Computed values

## 3C-SiC (F-43m), Cl on C's site, charge +3, no free-carrier scattering, 1e20 defects/cm³
r2SCAN + T-matrix and Boltzmann transport results
remark: this method missed its lab check on dopants that give free carriers; the defect's scattering is probably a little low; may not be converged in the phonon mesh
lattice thermal conductivity κ$_L$ at 300 K including only the force-constant perturbation of the defect: 297 W/m·K